Cs5AsSe4Cl2 in Amm2, orthorhombic | r2SCAN+SOC | valence split off energy: 0.19 eV | valence spin splitting: 3 meV | conduction spin splitting: 1 meV | conduction spin splitting coefficient α: 0.06 eV Å